Simulation summary

compound & case & method & remark & oxygen-17 quadrupolar coupling C_Q [MHz] & quadrupole asymmetry parameter η \\
\hline
amorphous InGaZnO4 of low density (5.24 g/cm³) & O atom (bonded to 2 Ga and 1 Zn; 2.69 Å from the defect) at interstitial H (charge +1; as a hydroxyl; nearest metals Ga at 2.4 Å, Ga at 2.5 Å, Ga at 2.5 Å, Ga at 2.6 Å and Zn at 2.8 Å) & r²SCAN & such values missed their lab check; a learned potential made the glass & 5.42 & 0.70 \\